Mo3WSe6S2 (space group Cm) | rVV10 | energy of formation -0.66 eV per atom
MoTaB (space group Cmcm, No. 63) | BEEF-vdW (remark: doubtful: it includes the strain energy of another functional's geometry) | energy of formation -0.55 eV per atom
Al₂Cu₄Sr₃ (space group C2/m, No. 12) | HSE06 (remark: doubtful: it includes the strain energy of another functional's geometry) | energy of formation -0.18 eV per atom
Ga₃AlSe₃S₂ (space group Cm, No. 8) | r2SCAN | energy of formation -0.63 eV per atom
TiMnO4 (space group P2/c) | LDA (remark: not the ground state; doubtful: it includes the strain energy of another functional's geometry) | energy of formation -2.70 eV per atom
AlCr₃Zn₂Se₈ (space group R3̄m, No. 166) | r2SCAN | energy of formation -0.89 eV per atom
Al₄AgTi₃ (space group P2/m, No. 10) | PBEsol | energy of formation -0.32 eV per atom
BiSn₄In₁₀ (space group I4/m, No. 87) | HSE06 (remark: doubtful: it includes the strain energy of another functional's geometry) | energy of formation 0.08 eV per atom
CdNaRbO₂ (space group C2/c, No. 15) | SevenNet-0 (machine-learned potential) | energy of formation -1.19 eV per atom
GaTa₄Hf₄Si₃ (space group P2, No. 3) | HSE06 | energy of formation -0.65 eV per atom
Pt₆Y₂Si (space group R3̄m, No. 166) | PET-OMAD-S (machine-learned potential) | energy of formation -1.09 eV per atom
zircon-type ScVO4 (space group I41/amd) | HSE06 | energy of formation -3.05 eV per atom
HfTiZr2Se2Te6 (space group P1) | HSE06+D3(BJ) (remark: doubtful: it includes the strain energy of another functional's geometry) | energy of formation -1.07 eV per atom
Au₅MgCa (space group I4̄m2, No. 119) | BEEF-vdW | energy of formation -0.53 eV per atom
Pb₂U (space group Cmmm, No. 65) | PBEsol | energy of formation 0.26 eV per atom
YNa₂KBr₅Cl (space group P1, No. 1) | HSE06 | energy of formation -2.01 eV per atom
Ni₃Co₃Fe (space group R3m, No. 160) | PBEsol | energy of formation 0.02 eV per atom
LiCsTeBr₄Cl₂ (space group C2, No. 5) | mBEEF (remark: doubtful: the cell isn't fully relaxed) | energy of formation -1.26 eV per atom
PdPtMg₄Ge₂ (space group P6̄m2, No. 187) | optB88-vdW (remark: doubtful: it includes the strain energy of another functional's geometry) | energy of formation -0.42 eV per atom
AlPdCaSi₂ (space group I4̄m2, No. 119) | HSE06 (remark: doubtful: it includes the strain energy of another functional's geometry) | energy of formation -0.68 eV per atom
Rb2TiBr4I2 (space group C2/m) | LDA (remark: doubtful: it includes the strain energy of another functional's geometry) | energy of formation -1.64 eV per atom
Al₅NiLa₃ (space group P6̄2m, No. 189) | PET-OMat-S (machine-learned potential) | energy of formation -0.45 eV per atom
Fe2Ru3CoAl6 (space group Amm2) | r²SCAN+rVV10 (remark: doubtful: it includes the strain energy of another functional's geometry) | energy of formation -0.52 eV per atom
NbVO5 (space group P21/m) | rev-vdW-DF2 | energy of formation -2.59 eV per atom